Calculated properties

At the r2SCAN+rVV10 level, Be7SnTe8 in P3m1 shows an average volume per atom of 23.8 Å³/atom. According to r²SCAN, Au₃GdO₆ in R-3 (remark: the magnetic order is undecided) has a largest site-resolved magnetic moment of 6.88 μB, a magnetization of 0.62 T and a magnetic energy difference ΔE = E_other − EFM (lowest-energy other order) of 0.0 meV per magnetic atom. At the r²SCAN level, CaMnSiS4 in Ama2 shows a largest site-resolved magnetic moment of 4.20 μB, a magnetization of 0.00 T and a magnetic energy difference ΔE = E_other − EFM (lowest-energy other order) of -26 meV per magnetic atom. According to r2SCAN+rVV10, Sc2Zr2O in Fd-3m has a ΔHf of -1.03 eV/atom. According to r²SCAN, CoErMn in Imma has a mass density of 9.47 g/cm³, a ΔE vs. competing phases of 41 meV/atom and a DOS at EF of 0.65 per eV per atom. At the r2SCAN+rVV10 level, the (10-16) facet of PdPt₂Te₃ in P6₃/mmc shows a specific surface energy of 0.63 J/m2. At the r²SCAN level, Ir₂NiO₆ in P4₂/mnm shows a ΔHf of -0.99 eV/atom. According to r²SCAN, VAl in Fd-3m has an average volume per atom of 14.4 Å³/atom. According to r2SCAN+rVV10, the (11-20) facet of As₂GaGe₂LiSi₅ in P3m1 has a specific surface energy of 1.35 J/m2. At the r²SCAN level, Ga₃In₂O₇ in C2/m shows a magnetization M of 0.00 Bohr magnetons per atom. At the PBEsol level, AlBeY in P-6m2 shows a bulk elastic modulus of 79 GPa. According to HSE06, BO₄Re in I4₁/amd has a calculated minimum vertical gap between the valence and conduction bands of 1.39 eV and a calculated energy gap including spin-orbit interaction of 0.75 eV. When TaN (Fm-3m) is measured, the density is 15.6 g/cm³ (δ, fcc). When TaN (hexagonal, P-62m) is measured, the cohesive energy is 7.8 eV per atom (atomization enthalpy at 298 K, thermochemical cycle). According to r²SCAN, δ-tantalum nitride has a mass density of 15.24 g/cm³, a crystal binding energy relative to isolated atoms of 7.33 eV/atom and a DOS at EF of 0.365 per eV per atom. According to linear response in r2SCAN, Co3BeSi4 in R-3m has an electron-phonon coupling strength of 0.37. According to r²SCAN, the (02-21) facet of Bi₂Cs₆Pt in R-3m (remark: perhaps lowered by a distortion) has a specific surface energy of 0.18 J/m2. According to AMSET without the carriers' screening of phonons (r2SCAN's bands fitted to HSE06's, with spin-orbit coupling), Re₃Se₈TlW₃ in R3 (temperature: 900, bands: hse06, carriers: electrons, doping: 19) has an n-type carrier mobility at 900 K computed with AMSET of 5 cm2/V·s, a μe (AMSET, 900 K, second-best axis) of 5 cm2/V·s, a fraction of electron scattering due to polar phonons in the pure crystal at 900 K of 98 %, a polar optical phonon scattering rate of electrons in the pure crystal at 900 K of 177.8 per ps, a μe (n = 10¹⁹ cm⁻³, 900 K, AMSET) of 5 cm2/V·s and an AMSET n-type conductivity at 900 K for n = 10¹⁹ cm⁻³ of 8 S/cm.